Relaxed structures from a DFT study of In on Hf's site next to Nb on Hf's site in HfO2 (P21/c)

They can include metastable forms and reference structures, such as a clean host or a free molecule. Learned potentials proposed many of the starting structures, and made any amorphous part.

A periodic cell (Hf46InNbO96), relaxed in r2SCAN:
144
Lattice="-4.2421 10.3633 -5.2226 4.2421 10.3633 5.2226 11.0983 -5.1817 -5.2226" pbc="T T T"
Hf 7.743 7.545 -8.912
O 6.116 6.477 -8
O 6.627 3.896 -7.775
O 6.656 9.127 -7.705
O 8.478 1.73 -7.022
O 3.367 6.917 -7.013
O 8.476 6.961 -7.033
Hf 5.091 2.812 -6.754
Hf -0.02 7.99 -6.744
Hf 5.115 7.962 -6.747
Hf 7.304 0.221 -6.314
In 7.319 5.344 -6.335
Hf 2.193 5.402 -6.31
Hf 2.214 10.573 -6.301
Hf 7.32 10.589 -6.313
O 9.023 -0.864 -6.033
O 3.919 4.33 -6.043
O 9.099 4.308 -5.975
O -1.191 9.498 -6.032
O 3.96 9.501 -6.026
O 9.044 9.52 -6.037
O 10.852 -3.852 -5.351
O 5.731 1.319 -5.342
O 10.855 1.338 -5.334
O 0.621 6.519 -5.334
O 5.736 6.547 -5.274
O 10.849 6.517 -5.326
O 0.636 11.697 -5.335
O 5.742 11.68 -5.334
O 10.839 11.693 -5.33
O 6.198 3.809 -5.1
O 1.123 9.027 -5.106
O 6.282 8.97 -5.054
O 8.048 0.877 -4.416
O 2.933 6.042 -4.407
O -2.178 11.225 -4.415
O 2.943 11.214 -4.398
O 8.043 11.22 -4.402
O 8.043 6.135 -4.297
Hf 4.661 4.96 -4.15
Hf 9.767 -0.216 -4.129
Hf 9.805 4.948 -4.118
Hf -0.457 10.145 -4.132
Hf 4.667 10.132 -4.125
Hf 9.768 10.155 -4.145
Hf 9.766 15.333 -4.138
Hf 6.87 2.375 -3.702
Hf 11.998 2.368 -3.702
Nb 6.899 7.514 -3.716
Hf 1.761 7.551 -3.695
Hf 11.987 7.558 -3.702
Hf 1.762 12.734 -3.697
Hf 6.867 12.736 -3.696
Hf 11.98 12.746 -3.699
O 8.585 -1.714 -3.418
O 3.485 3.449 -3.428
O 8.58 3.483 -3.404
O -1.635 8.643 -3.414
O 3.487 8.634 -3.416
O 8.517 8.622 -3.439
O -1.626 13.823 -3.435
O 3.487 13.814 -3.43
O 8.572 13.82 -3.433
O 5.358 6.471 -2.759
O 5.309 1.259 -2.724
O 10.412 1.271 -2.726
O 0.197 6.431 -2.724
O 10.404 6.447 -2.718
O 0.191 11.616 -2.723
O 5.296 11.607 -2.718
O 10.411 11.611 -2.728
O 5.302 16.8 -2.722
O 5.797 -1.252 -2.493
O 0.68 3.921 -2.495
O 5.783 3.944 -2.495
O 10.91 3.93 -2.501
O 0.684 9.104 -2.492
O 5.817 9.089 -2.504
O 10.86 9.103 -2.508
O 0.687 14.289 -2.504
O 5.791 14.288 -2.498
O 2.503 1.725 -1.802
O 7.613 1.732 -1.788
O 12.725 1.73 -1.794
O 2.514 6.9 -1.799
O 12.716 6.917 -1.796
O 7.573 6.953 -1.817
O 2.498 12.093 -1.795
O 7.605 12.093 -1.797
O 2.498 17.271 -1.802
Hf -0.892 2.81 -1.518
Hf 4.222 2.805 -1.525
Hf 9.335 2.806 -1.521
Hf -0.896 7.994 -1.515
Hf 4.224 8 -1.521
Hf 9.334 7.989 -1.511
Hf -0.911 13.16 -1.533
Hf 4.221 13.17 -1.521
Hf 1.325 0.219 -1.091
Hf 1.325 5.395 -1.087
Hf 6.437 5.391 -1.084
Hf 11.55 5.404 -1.085
Hf 1.322 10.582 -1.087
Hf 6.441 10.578 -1.089
Hf 1.322 15.757 -1.088
O 3.052 4.316 -0.815
O 8.165 4.336 -0.819
O 13.27 4.322 -0.823
O 3.056 9.507 -0.816
O 8.167 9.503 -0.818
O 3.048 14.682 -0.815
O 4.869 6.515 -0.128
O 9.961 6.521 -0.115
O 4.868 11.7 -0.112
O 5.367 3.848 0.109
O 10.461 3.84 0.109
O 0.236 3.851 0.118
O 0.283 9.031 0.134
O 5.361 9.029 0.11
O 10.472 9.024 0.112
O 0.243 14.212 0.119
O 5.357 14.212 0.113
O 0.246 19.388 0.093
O 2.068 6.043 0.812
O 12.268 6.041 0.81
O 7.18 6.051 0.804
O 2.064 11.23 0.816
O 7.175 11.221 0.813
O 2.062 16.41 0.809
Hf 3.791 4.96 1.088
Hf 8.901 4.966 1.091
Hf 3.789 10.151 1.089
Hf 8.903 10.151 1.09
Hf 3.783 15.331 1.089
Hf 6.005 7.558 1.523
Hf 11.118 7.561 1.531
Hf 6.003 12.738 1.522
O 2.622 8.633 1.798
O 7.731 8.633 1.796
O 2.605 13.824 1.803
O 4.431 6.44 2.497
O 4.429 11.621 2.495
O 4.93 9.11 2.717
Hf 3.357 7.996 3.698

A periodic cell (Hf46InNbO96, charge -1, net moment 1 μB), relaxed in r2SCAN:
144
Lattice="-4.2421 10.3633 -5.2226 4.2421 10.3633 5.2226 11.0983 -5.1817 -5.2226" pbc="T T T"
Hf 7.743 7.546 -8.914
O 6.122 6.48 -8.006
O 6.646 3.896 -7.755
O 6.665 9.122 -7.723
O 8.537 1.688 -7.029
O 3.36 6.915 -7.014
O 8.485 6.961 -7.042
Hf 5.096 2.814 -6.744
Hf -0.019 7.987 -6.746
Hf 5.116 7.965 -6.742
Hf 7.32 0.215 -6.308
Hf 2.197 5.4 -6.309
In 7.335 5.351 -6.301
Hf 2.203 10.575 -6.305
Hf 7.311 10.581 -6.31
O 9.025 -0.888 -6.022
O 3.911 4.318 -6.038
O 9.161 4.298 -6.021
O -1.192 9.495 -6.031
O 3.927 9.496 -6.034
O 9.049 9.525 -6.039
O 10.86 -3.854 -5.354
O 5.733 1.313 -5.341
O 10.808 1.326 -5.329
O 0.621 6.517 -5.34
O 5.694 6.532 -5.299
O 10.863 6.524 -5.326
O 0.625 11.7 -5.332
O 5.738 11.698 -5.333
O 10.853 11.706 -5.33
O 6.195 3.797 -5.094
O 1.12 9.027 -5.109
O 6.247 9.031 -5.112
O 8.04 0.856 -4.405
O 2.923 6.033 -4.404
O -2.179 11.216 -4.411
O 2.932 11.219 -4.401
O 8.051 11.23 -4.406
O 8.079 6.044 -4.34
Hf 9.771 -0.221 -4.129
Hf 4.67 4.973 -4.143
Hf 9.783 4.963 -4.116
Hf -0.452 10.15 -4.133
Hf 4.663 10.137 -4.139
Hf 9.776 10.147 -4.132
Hf 9.778 15.333 -4.128
Hf 6.871 2.369 -3.698
Hf 11.982 2.376 -3.705
Hf 1.759 7.549 -3.695
Hf 6.883 7.538 -3.709
Hf 11.99 7.558 -3.698
Hf 1.758 12.738 -3.696
Hf 6.874 12.737 -3.698
Hf 11.989 12.742 -3.689
O 8.582 -1.719 -3.416
O 8.6 3.442 -3.421
O 3.486 3.451 -3.424
O -1.607 8.623 -3.408
O 3.487 8.631 -3.427
O 8.604 8.642 -3.421
O -1.623 13.823 -3.438
O 3.487 13.81 -3.432
O 8.584 13.824 -3.425
O 5.301 1.255 -2.721
O 10.414 1.261 -2.719
O 0.195 6.427 -2.736
O 5.303 6.435 -2.71
O 10.428 6.444 -2.711
O 0.193 11.613 -2.721
O 5.299 11.619 -2.725
O 10.433 11.615 -2.719
O 5.297 16.8 -2.724
O 5.79 -1.254 -2.497
O 0.683 3.926 -2.497
O 5.796 3.928 -2.491
O 10.912 3.927 -2.494
O 0.681 9.099 -2.503
O 5.795 9.111 -2.501
O 10.915 9.106 -2.494
O 0.685 14.29 -2.502
O 5.791 14.29 -2.499
O 2.501 1.728 -1.796
O 7.61 1.729 -1.784
O 12.725 1.734 -1.797
O 2.507 6.913 -1.801
O 7.602 6.929 -1.775
O 12.737 6.903 -1.8
O 2.497 12.093 -1.795
O 7.61 12.089 -1.799
O 2.495 17.274 -1.798
Hf -0.883 2.808 -1.52
Hf 4.218 2.819 -1.523
Hf 9.335 2.806 -1.523
Nb -0.887 8.011 -1.532
Hf 4.227 7.99 -1.527
Hf 9.336 7.991 -1.521
Hf -0.91 13.163 -1.528
Hf 4.221 13.169 -1.525
Hf 1.327 0.215 -1.091
Hf 1.303 5.424 -1.091
Hf 6.438 5.403 -1.087
Hf 11.556 5.403 -1.083
Hf 1.321 10.574 -1.082
Hf 6.439 10.58 -1.091
Hf 1.319 15.759 -1.087
O 3.041 4.331 -0.82
O 8.165 4.326 -0.817
O 13.279 4.32 -0.814
O 3.059 9.51 -0.819
O 8.163 9.505 -0.813
O 3.049 14.684 -0.821
O 4.866 6.522 -0.108
O 9.974 6.514 -0.111
O 4.869 11.699 -0.116
O 0.244 3.85 0.112
O 5.355 3.849 0.113
O 10.47 3.845 0.112
O 0.292 9.028 0.118
O 5.363 9.028 0.112
O 10.47 9.021 0.114
O 0.25 14.216 0.12
O 5.355 14.208 0.111
O 0.257 19.39 0.106
O 7.171 6.036 0.822
O 12.281 6.042 0.812
O 2.056 6.055 0.806
O 2.071 11.229 0.814
O 7.175 11.223 0.816
O 2.066 16.41 0.806
Hf 3.781 4.965 1.083
Hf 8.902 4.965 1.088
Hf 3.789 10.145 1.085
Hf 8.903 10.148 1.087
Hf 3.786 15.329 1.086
Hf 6.002 7.554 1.524
Hf 11.121 7.557 1.529
Hf 6.007 12.741 1.523
O 2.618 8.634 1.797
O 7.726 8.632 1.796
O 2.616 13.819 1.799
O 4.426 6.437 2.5
O 4.437 11.617 2.491
O 4.927 9.106 2.721
Hf 3.351 7.992 3.701

A periodic cell (Hf46InNbO96, charge +1, net moment 1 μB), relaxed in HSEsol:
144
Lattice="-4.2175 10.3054 -5.1754 4.2175 10.3054 5.1754 11.0328 -5.1527 -5.1754" pbc="T T T"
Hf 7.665 7.551 -8.892
O 6.143 6.435 -7.904
O 6.57 3.859 -7.704
O 6.644 9.042 -7.643
O 8.404 1.75 -6.935
O 3.348 6.877 -6.948
O 8.476 6.887 -6.94
Hf 5.041 2.775 -6.693
Hf 5.075 7.909 -6.685
Hf -0.011 7.954 -6.682
Hf 7.25 0.213 -6.256
Hf 2.175 5.363 -6.253
Hf 7.267 10.518 -6.255
In 7.205 5.251 -6.239
Hf 2.2 10.509 -6.246
O 8.975 -0.841 -5.995
O 3.899 4.308 -5.99
O 9.052 4.361 -5.975
O 8.953 9.356 -5.973
O -1.18 9.47 -5.97
O 3.95 9.459 -5.987
O 10.793 -3.817 -5.294
O 5.694 1.307 -5.283
O 10.786 1.336 -5.279
O 0.62 6.484 -5.278
O 10.802 6.507 -5.27
O 0.634 11.626 -5.272
O 5.714 11.609 -5.284
O 10.77 11.618 -5.277
O 5.704 6.504 -5.217
O 1.116 8.978 -5.07
O 6.143 3.773 -5.048
O 6.24 8.906 -5.012
O 7.984 0.851 -4.363
O 2.902 5.994 -4.36
O 2.922 11.134 -4.354
O 8.001 11.142 -4.378
O 7.992 6.121 -4.282
O -2.185 11.16 -4.294
Hf 9.695 -0.205 -4.101
Hf 4.616 4.928 -4.102
Hf 9.738 4.937 -4.09
Hf -0.448 10.088 -4.088
Hf 4.643 10.071 -4.088
Hf 9.707 10.086 -4.102
Hf 9.707 15.241 -4.097
Hf 6.819 2.357 -3.658
Hf 11.918 2.355 -3.668
Hf 1.748 7.514 -3.663
Nb 6.849 7.476 -3.67
Hf 11.921 7.511 -3.659
Hf 1.77 12.659 -3.677
Hf 6.822 12.659 -3.667
Hf 11.903 12.674 -3.658
O 8.56 -1.73 -3.399
O 3.463 3.413 -3.392
O 8.533 3.457 -3.401
O -1.619 8.576 -3.395
O 3.474 8.573 -3.396
O 8.453 8.572 -3.397
O -1.608 13.739 -3.379
O 3.481 13.718 -3.413
O 8.523 13.727 -3.41
O 5.273 1.246 -2.683
O 10.351 1.244 -2.69
O 0.191 6.407 -2.689
O 5.33 6.433 -2.73
O 10.342 6.403 -2.688
O 5.263 11.534 -2.687
O 10.346 11.53 -2.696
O 0.18 11.566 -2.683
O 5.274 16.707 -2.689
O 5.77 -1.247 -2.481
O 0.67 3.907 -2.486
O 5.742 3.917 -2.475
O 10.842 3.9 -2.488
O 5.785 9.027 -2.49
O 10.789 9.043 -2.501
O 0.676 9.064 -2.482
O 0.714 14.232 -2.491
O 5.757 14.202 -2.485
O 2.466 1.728 -1.753
O 7.561 1.734 -1.766
O 12.657 1.691 -1.782
O 2.493 6.873 -1.782
O 7.522 6.911 -1.809
O 12.634 6.885 -1.775
O 2.464 12.045 -1.77
O 7.549 12.017 -1.785
O 2.482 17.208 -1.773
Hf -0.893 2.796 -1.523
Hf 4.193 2.782 -1.504
Hf 9.279 2.79 -1.513
Hf 4.201 7.949 -1.511
Hf 9.275 7.937 -1.498
Hf -0.899 7.955 -1.508
Hf -0.759 13.145 -1.511
Hf 4.2 13.091 -1.508
Hf 1.309 0.205 -1.072
Hf 1.314 5.376 -1.085
Hf 6.397 5.353 -1.072
Hf 11.48 5.363 -1.073
Hf 1.321 10.514 -1.07
Hf 6.397 10.508 -1.072
Hf 1.343 15.701 -1.071
O 3.031 4.3 -0.81
O 8.125 4.321 -0.822
O 13.199 4.3 -0.817
O 8.118 9.448 -0.807
O 3.044 9.461 -0.815
O 3.048 14.621 -0.819
O 4.842 6.475 -0.123
O 9.91 6.481 -0.106
O 4.836 11.63 -0.102
O 0.228 3.837 0.094
O 5.328 3.822 0.103
O 10.398 3.814 0.097
O 0.256 8.984 0.119
O 5.324 8.973 0.104
O 10.41 8.969 0.099
O 5.326 14.125 0.104
O 0.259 14.15 0.101
O 0.24 19.279 0.093
O 2.045 6.003 0.802
O 7.133 6.007 0.804
O 12.2 5.996 0.81
O 2.042 11.145 0.822
O 7.125 11.149 0.815
O 2.046 16.312 0.816
Hf 3.762 4.943 1.067
Hf 8.852 4.939 1.079
Hf 3.767 10.091 1.082
Hf 8.85 10.094 1.079
Hf 3.771 15.25 1.076
Hf 5.972 7.52 1.508
Hf 11.053 7.516 1.514
Hf 5.961 12.664 1.515
O 2.606 8.569 1.778
O 7.691 8.58 1.782
O 2.598 13.734 1.77
O 4.414 6.406 2.479
O 4.401 11.552 2.485
O 4.896 9.063 2.693
Hf 3.334 7.941 3.661

A periodic cell (Hf46InNbO96), relaxed in HSEsol:
144
Lattice="-4.2175 10.3054 -5.1754 4.2175 10.3054 5.1754 11.0328 -5.1527 -5.1754" pbc="T T T"
Hf 7.694 7.504 -8.83
O 6.08 6.44 -7.919
O 6.589 3.879 -7.708
O 6.616 9.076 -7.644
O 8.42 1.732 -6.951
O 8.417 6.929 -6.961
O 3.341 6.891 -6.941
Hf 5.063 2.795 -6.694
Hf -0.019 7.943 -6.685
Hf 5.087 7.915 -6.686
Hf 7.259 0.217 -6.255
In 7.277 5.315 -6.277
Hf 2.18 5.369 -6.25
Hf 7.274 10.526 -6.253
Hf 2.2 10.512 -6.242
O 8.977 -0.848 -5.986
O 3.904 4.318 -5.995
O -1.177 9.455 -5.986
O 3.945 9.46 -5.98
O 8.997 9.477 -5.99
O 9.047 4.298 -5.93
O 10.79 -3.829 -5.294
O 5.699 1.314 -5.285
O 10.792 1.332 -5.277
O 0.619 6.483 -5.277
O 10.786 6.482 -5.27
O 0.634 11.632 -5.279
O 5.709 11.616 -5.277
O 10.776 11.628 -5.275
O 5.712 6.513 -5.214
O 6.162 3.79 -5.061
O 1.115 8.975 -5.068
O 6.246 8.915 -5.013
O 7.993 0.86 -4.368
O 2.91 5.998 -4.36
O 2.919 11.139 -4.351
O 7.988 11.146 -4.355
O -2.172 11.152 -4.369
O 7.987 6.097 -4.243
Hf 9.71 -0.213 -4.094
Hf 4.637 4.936 -4.115
Hf 9.743 4.925 -4.083
Hf -0.453 10.09 -4.097
Hf 4.643 10.076 -4.09
Hf 9.709 10.099 -4.109
Hf 9.71 15.249 -4.103
Hf 6.827 2.364 -3.667
Hf 11.925 2.357 -3.666
Hf 1.749 7.511 -3.659
Nb 6.857 7.473 -3.678
Hf 11.915 7.517 -3.666
Hf 1.751 12.664 -3.662
Hf 6.826 12.667 -3.66
Hf 11.908 12.677 -3.663
O 8.542 -1.715 -3.394
O 3.473 3.419 -3.405
O 8.535 3.453 -3.381
O -1.617 8.582 -3.391
O 3.474 8.575 -3.393
O 8.465 8.564 -3.416
O -1.61 13.733 -3.411
O 3.474 13.725 -3.407
O 8.531 13.731 -3.41
O 5.279 1.25 -2.69
O 10.352 1.262 -2.692
O 0.197 6.395 -2.69
O 5.331 6.436 -2.728
O 10.344 6.411 -2.685
O 0.192 11.55 -2.69
O 5.268 11.539 -2.685
O 10.352 11.545 -2.696
O 5.273 16.705 -2.689
O 5.761 -1.245 -2.478
O 0.674 3.9 -2.481
O 5.748 3.922 -2.48
O 10.843 3.909 -2.486
O 5.787 9.033 -2.493
O 0.678 9.054 -2.478
O 10.791 9.053 -2.495
O 0.68 14.209 -2.489
O 5.755 14.208 -2.482
O 2.481 1.727 -1.779
O 7.56 1.734 -1.765
O 12.642 1.731 -1.77
O 2.493 6.872 -1.775
O 7.517 6.929 -1.799
O 12.634 6.89 -1.773
O 2.476 12.036 -1.772
O 7.553 12.037 -1.772
O 2.477 17.184 -1.778
Hf -0.886 2.792 -1.507
Hf 4.199 2.787 -1.513
Hf 9.281 2.788 -1.509
Hf -0.891 7.949 -1.502
Hf 9.278 7.942 -1.501
Hf 4.202 7.953 -1.511
Hf -0.905 13.084 -1.521
Hf 4.198 13.094 -1.509
Hf 1.316 0.215 -1.079
Hf 1.316 5.363 -1.075
Hf 6.399 5.36 -1.073
Hf 11.48 5.372 -1.074
Hf 1.313 10.52 -1.075
Hf 6.403 10.516 -1.077
Hf 1.312 15.667 -1.076
O 3.041 4.304 -0.815
O 8.125 4.326 -0.821
O 13.199 4.309 -0.824
O 3.045 9.465 -0.817
O 8.127 9.462 -0.818
O 3.037 14.61 -0.815
O 4.843 6.479 -0.12
O 9.904 6.487 -0.107
O 4.842 11.635 -0.104
O 0.233 3.828 0.109
O 5.334 3.826 0.1
O 10.398 3.818 0.1
O 0.276 8.98 0.124
O 5.328 8.977 0.099
O 10.409 8.973 0.102
O 0.238 14.131 0.109
O 5.324 14.132 0.105
O 0.242 19.279 0.085
O 2.048 5.998 0.813
O 7.132 6.007 0.802
O 12.189 5.995 0.811
O 7.126 11.146 0.813
O 2.045 11.155 0.816
O 2.042 16.307 0.81
Hf 3.769 4.934 1.076
Hf 8.85 4.94 1.079
Hf 3.768 10.095 1.076
Hf 8.852 10.096 1.078
Hf 3.762 15.247 1.077
Hf 5.968 7.517 1.511
Hf 11.053 7.521 1.519
Hf 5.968 12.669 1.51
O 2.613 8.573 1.773
O 7.692 8.573 1.772
O 2.597 13.735 1.779
O 4.407 6.402 2.482
O 4.405 11.555 2.48
O 4.899 9.059 2.684
Hf 3.337 7.948 3.662

A periodic cell (Hf46InNbO96, charge -1, net moment 1 μB), relaxed in HSEsol:
144
Lattice="-4.2175 10.3054 -5.1754 4.2175 10.3054 5.1754 11.0328 -5.1527 -5.1754" pbc="T T T"
Hf 7.694 7.505 -8.832
O 6.087 6.445 -7.928
O 6.607 3.88 -7.689
O 6.625 9.072 -7.662
O 8.482 1.693 -6.956
O 8.425 6.928 -6.969
O 3.333 6.888 -6.943
Hf 5.068 2.798 -6.684
Hf -0.018 7.941 -6.687
Hf 5.087 7.918 -6.684
Hf 7.267 10.52 -6.252
Hf 7.277 0.214 -6.249
In 7.295 5.319 -6.243
Hf 2.183 5.368 -6.25
Hf 2.189 10.514 -6.246
O 8.98 -0.871 -5.976
O 3.893 4.304 -5.991
O 9.109 4.279 -5.977
O -1.179 9.451 -5.982
O 3.91 9.455 -5.987
O 9.003 9.482 -5.992
O 10.798 -3.83 -5.298
O 5.702 1.308 -5.285
O 10.749 1.326 -5.278
O 0.618 6.482 -5.282
O 10.8 6.486 -5.271
O 0.622 11.635 -5.276
O 5.707 11.633 -5.277
O 10.791 11.641 -5.273
O 5.666 6.494 -5.247
O 6.157 3.776 -5.055
O 1.111 8.976 -5.07
O 6.207 8.979 -5.074
O 7.986 0.841 -4.358
O 2.899 5.988 -4.357
O -2.173 11.142 -4.364
O 2.908 11.145 -4.354
O 7.997 11.156 -4.358
O 8.023 5.997 -4.291
Hf 9.714 -0.216 -4.094
Hf 4.645 4.947 -4.108
Hf 9.725 4.936 -4.084
Hf -0.448 10.094 -4.096
Hf 4.636 10.083 -4.103
Hf 9.72 10.093 -4.096
Hf 9.722 15.25 -4.092
Hf 6.829 2.359 -3.662
Hf 11.91 2.364 -3.671
Hf 1.746 7.509 -3.658
Hf 6.842 7.497 -3.674
Hf 11.918 7.517 -3.663
Hf 1.746 12.668 -3.661
Hf 6.833 12.668 -3.663
Hf 11.92 12.674 -3.651
O 8.539 -1.719 -3.393
O 3.473 3.421 -3.4
O 8.556 3.411 -3.396
O -1.587 8.562 -3.379
O 3.473 8.572 -3.403
O 8.561 8.582 -3.399
O -1.607 13.732 -3.413
O 3.473 13.722 -3.408
O 8.542 13.735 -3.401
O 5.271 1.247 -2.689
O 10.355 1.253 -2.687
O 0.192 6.395 -2.701
O 5.274 6.399 -2.679
O 10.368 6.407 -2.679
O 0.194 11.546 -2.689
O 5.27 11.553 -2.693
O 10.375 11.551 -2.686
O 5.267 16.705 -2.692
O 5.754 -1.246 -2.482
O 0.677 3.907 -2.483
O 5.76 3.907 -2.476
O 10.847 3.906 -2.48
O 0.676 9.046 -2.486
O 5.76 9.061 -2.486
O 10.849 9.058 -2.48
O 0.678 14.21 -2.487
O 5.755 14.211 -2.485
O 2.479 1.729 -1.773
O 7.558 1.732 -1.76
O 12.642 1.736 -1.774
O 2.486 6.883 -1.777
O 7.55 6.903 -1.751
O 12.655 6.877 -1.776
O 2.475 12.037 -1.771
O 7.559 12.033 -1.775
O 2.473 17.189 -1.774
Hf -0.877 2.79 -1.509
Hf 4.194 2.8 -1.511
Hf 9.281 2.789 -1.511
Hf 4.204 7.943 -1.516
Hf 9.282 7.945 -1.51
Nb -0.881 7.967 -1.52
Hf -0.904 13.087 -1.515
Hf 4.197 13.093 -1.513
Hf 1.318 0.212 -1.079
Hf 1.294 5.392 -1.079
Hf 6.4 5.371 -1.076
Hf 11.487 5.37 -1.072
Hf 1.311 10.511 -1.071
Hf 6.4 10.519 -1.08
Hf 1.31 15.67 -1.075
O 3.029 4.316 -0.818
O 8.125 4.313 -0.817
O 13.209 4.308 -0.815
O 3.048 9.467 -0.82
O 8.123 9.464 -0.813
O 3.038 14.614 -0.82
O 4.839 6.485 -0.099
O 9.918 6.479 -0.102
O 4.842 11.635 -0.107
O 0.241 3.828 0.102
O 5.322 3.827 0.104
O 10.408 3.822 0.103
O 0.282 8.972 0.103
O 5.33 8.976 0.103
O 10.408 8.97 0.104
O 0.246 14.135 0.11
O 5.321 14.128 0.103
O 0.254 19.281 0.098
O 2.036 6.008 0.808
O 7.122 5.991 0.823
O 12.202 5.997 0.813
O 7.126 11.149 0.816
O 2.05 11.152 0.814
O 2.046 16.307 0.807
Hf 3.76 4.938 1.072
Hf 8.851 4.94 1.076
Hf 3.768 10.09 1.073
Hf 8.853 10.093 1.074
Hf 3.765 15.247 1.075
Hf 5.965 7.513 1.512
Hf 11.054 7.517 1.517
Hf 5.971 12.672 1.511
O 2.609 8.574 1.772
O 7.688 8.573 1.772
O 2.608 13.73 1.774
O 4.402 6.4 2.486
O 4.412 11.552 2.476
O 4.896 9.056 2.688
Hf 3.332 7.945 3.665
